[hybrid DFT (HSE06)] diamond-cubic germanium (Fd-3m), Bi-vacancy pair (Bi(Ge)–V(Ge)), at the measured lattice, charge 0, spin 1/2, about Cs symmetry, nucleus: Ge with 3 Ge at 2.46 to 2.49 Å, 3.59 Å from the atom with the most spin (remark: probably depends on the cell's size; sensitive to the k-mesh; rough, as it's sensitive to the k-mesh; the isotropic part lacks core polarization): germanium-73 hyperfine tensor eigenvalue closest to zero = 8.10 MHz, intermediate-magnitude principal value of the ⁷³Ge hyperfine tensor = 8.39 MHz, principal ⁷³Ge HFCC of greatest magnitude = 14.5 MHz
[hybrid DFT (HSE06)] alpha-quartz GeO2 (P3121), Ti on Ge's site, charge +1, spin 1/2, about C1 symmetry, nucleus: Ge with 4 O at 1.73 to 1.76 Å, 4.36 Å from the atom with the most spin (remark: a lower, rearranged state exists; the isotropic part lacks core polarization): germanium-73 hyperfine tensor eigenvalue closest to zero = 0.79 MHz, intermediate-magnitude principal value of the ⁷³Ge hyperfine tensor = 0.84 MHz, principal ⁷³Ge HFCC of greatest magnitude = 0.85 MHz